{"formula": "Fe2S3", "sg": "P21/m", "xc": "PET-OMat-S (machine-learned potential)", "formation energy [eV per atom]": -0.39}
{"formula": "MnPt7", "sg": "I4/mmm", "xc": "GGA-PBEsol", "formation energy [eV per atom]": -0.17}
{"formula": "Ca2IrO4", "sg": "I4/mmm", "xc": "MACE-MPA-0 (machine-learned potential)", "formation energy [eV per atom]": -2.06}
{"formula": "Mg6MnAs2", "sg": "P-62c", "xc": "HSE", "remark": "not the ground state; doubtful: it includes the strain energy of another functional's geometry", "formation energy [eV per atom]": -0.19}
{"formula": "Ti2NiF9", "sg": "P-3m1", "xc": "r²SCAN", "remark": "doubtful", "formation energy [eV per atom]": -3.31}
{"formula": "AgAlSiTe2Se2", "sg": "P1", "xc": "WC", "remark": "doubtful: it includes the strain energy of another functional's geometry", "formation energy [eV per atom]": -0.31}
{"formula": "SrCd2Br6", "sg": "C2/m", "xc": "GGA-PBEsol", "formation energy [eV per atom]": -1.36}
{"formula": "platinum nickel palladium telluride (Pt2NiPdTe8)", "sg": "P-1", "xc": "DFT-LDA", "remark": "doubtful: it includes the strain energy of another functional's geometry", "formation energy [eV per atom]": -0.24}